DFT results

Calculations on orthorhombic BaCu2HfS4 (I222) (uniaxial strain ∥ [100]: +1.2%) with HSE06 yield a calculated smallest direct gap of 2.508 eV. With mTASK, we obtain for trigonal Ga2AlP3 (P3m1) a calculated smallest direct gap of 3.126 eV. With GW (G0W0@HSE06), we obtain for Li3PSe4 (Pmn21) (at 3 GPa) a calculated smallest direct gap of 3.719 eV. With HSE06, we obtain for tetragonal Cs2PoI6 (I4/m) (+1.5% (001) biaxial strain) a calculated smallest direct gap of 2.333 eV.